{"compound": "amorphous Ga-Zn-O with Ga:Zn = 1:1", "system": "Ga atom (neighbours O at 1.82, 1.93 and 1.95 Å; nearest metal Ga at 2.87 Å; 1.9 Å from the defect) with the most spin in its sphere at an O vacancy holding one H (charge 0; as H on metal; the missing O was bonded to 1 Ga and 3 Zn; nearest metals Zn at 1.8 Å, Zn at 1.9 Å, Ga at 1.9 Å, Ga at 2.9 Å and Zn at 3.0 Å)", "method": "LAK on r²SCAN geometries", "remark": "not checked against measurements; a learned potential made the glass; it may ionize in a larger cell; the isotropic part lacks core polarization; this form is never the stable one in HSE06", "isotropic component of the ⁶⁹Ga hyperfine coupling tensor [MHz]": 3970, "⁶⁹Ga principal HFCC (smallest in magnitude) [MHz]": 3894, "⁶⁹Ga hyperfine principal value (intermediate in magnitude) [MHz]": 3895, "principal ⁶⁹Ga HFCC (largest in magnitude) [MHz]": 4121}
{"compound": "amorphous Ga2O3", "system": "Ga atom (neighbours O at 1.85, 1.87, 1.89 and 2.06 Å; nearest metal Ga at 2.61 Å; 5.06 Å from the defect) at an O vacancy holding one H (charge 0; as H on metal; the missing O was bonded to 3 Ga; nearest metals Ga at 1.5 Å, Ga at 2.0 Å, Ga at 3.0 Å, Ga at 3.2 Å and Ga at 3.3 Å)", "method": "r2SCAN", "remark": "not checked against measurements; a learned potential made the glass; this method's Ga and In couplings were 30 to 70% too small in two measured radicals; the isotropic part lacks core polarization; this form is never the stable one in HSE06", "isotropic component of the ⁶⁹Ga hyperfine coupling tensor [MHz]": 1059, "⁶⁹Ga principal HFCC (smallest in magnitude) [MHz]": 1020, "⁶⁹Ga hyperfine principal value (intermediate in magnitude) [MHz]": 1024, "principal ⁶⁹Ga HFCC (largest in magnitude) [MHz]": 1132}
{"compound": "amorphous In-Ga-O with In:Ga = 1:2", "system": "Ga atom (neighbours O at 1.86, 1.91, 1.93 and 1.97 Å; nearest metal In at 3.08 Å; 2.0 Å from the defect) at an O vacancy (charge +1; the missing O was bonded to 1 In and 2 Ga; nearest metals Ga at 2.0 Å, In at 2.0 Å, Ga at 2.5 Å, Ga at 3.0 Å and Ga at 3.4 Å)", "method": "HSE06 on r²SCAN geometries", "remark": "not checked against measurements; a learned potential made the glass; this method's Ga and In couplings were 30 to 70% too small in two measured radicals; the isotropic part lacks core polarization; this form is never the stable one in HSE06", "isotropic component of the ⁶⁹Ga hyperfine coupling tensor [MHz]": 253, "⁶⁹Ga principal HFCC (smallest in magnitude) [MHz]": 238, "⁶⁹Ga hyperfine principal value (intermediate in magnitude) [MHz]": 240, "principal ⁶⁹Ga HFCC (largest in magnitude) [MHz]": 281}
{"compound": "amorphous Ga-Zn-O with Ga:Zn = 5:1", "system": "Ga atom (neighbours O at 1.84, 1.84 and 1.87 Å; nearest metal Ga at 2.69 Å; 3.18 Å from the defect) with the most spin in its sphere at an O vacancy holding one H (charge 0; as H on metal; the missing O was bonded to 3 Ga; nearest metals Ga at 1.5 Å, Ga at 2.9 Å, Ga at 3.1 Å, Ga at 3.2 Å and Ga at 3.3 Å)", "method": "r2SCAN", "remark": "not checked against measurements; a learned potential made the glass; this method's Ga and In couplings were 30 to 70% too small in two measured radicals; the isotropic part lacks core polarization; this form is never the stable one in HSE06", "isotropic component of the ⁶⁹Ga hyperfine coupling tensor [MHz]": 1629, "⁶⁹Ga principal HFCC (smallest in magnitude) [MHz]": 1558, "⁶⁹Ga hyperfine principal value (intermediate in magnitude) [MHz]": 1564, "principal ⁶⁹Ga HFCC (largest in magnitude) [MHz]": 1765}